CaAg4P2 (Cmmm) | MS-PBEl (remark: doubtful: it includes the strain energy of another functional's geometry) | formation energy from the elements: -0.3 eV per atom
PbFCl, two-dimensional (2D) nanosheet | HSE06 | conduction band minimum below the vacuum level: 3.5 eV
MgSc3Pt2 (P4/mmm) | SevenNet-0 (machine-learned potential) (remark: doubtful: it relaxed to a cell whose proportions differ from the given one's by over 8%) | formation energy from the elements: -0.9 eV per atom
C7H6N2O8 (C2) | HSE06+D3(BJ) (remark: doubtful: it includes the strain energy of another functional's geometry) | formation energy from the elements: -0.5 eV per atom
C2P2O6Te2 (C2/c), under 6 GPa pressure | HISS+SOC | CBM effective mass: 1.35 m₀
Li2Ge2Te3 (C2/m) | TASK | CBM effective mass: 0.10 m₀
Al5GaPBi2Sb3 (Cm) | r²SCAN | formation energy from the elements: -0.2 eV per atom
Ga5AlN2As4 (Cm), -1.5% uniaxial strain along [001] | PET-OMAD-S (machine-learned potential) | ΔE vs. the undeformed cell: 1.889 meV/atom | σ_uniaxial (tensile > 0): -2.269 GPa
RbNaMnH6 (F-43m), on the lattice of KNaMnH6 | HSE06 | magnetization M: 0.3 Bohr magnetons per atom
Ru2MoCrN4 (P-6m2) | GGA-PBEsol | volume per atom: 9 Å3/atom
Na2CdSiSeS3 (Cmc2_1) | r²SCAN | harmonic average of the effective mass of holes over crystal directions: 1.223 m₀ | total energy with respect to the Cm-ordered phase: -1.138 meV/atom
C8H5ClN4 (P-1) | LDA | CBM effective mass: 2.21 m₀